DFT results

LiGaCl4 in #14 / r²SCAN / E_f -1.61 eV atom⁻¹
Ba2LuTaO6 in #225 / HSE / E_f -3.29 eV atom⁻¹
Ag3SnAs7 in #11 / r²SCAN / E_f -0.02 eV atom⁻¹
Li3MgGa2 in P63/mmc / r²SCAN / E_f -0.25 eV atom⁻¹